{"formula": "the reaction BHCl* → BCl* + H* on Rh(100)", "xc": "rev-vdW-DF2", "remark": "the saddle is mainly another motion than the bond's breaking", "transition-state B–H bond length for the bond being broken [Å]": 1.23, "ν_imag of the transition state (magnitude, slab frozen) [cm^-1]": 353, "Q_ads^TS (Bader, net) [e]": -0.05, "zero-point energy contribution to the forward activation barrier [eV]": -0.04}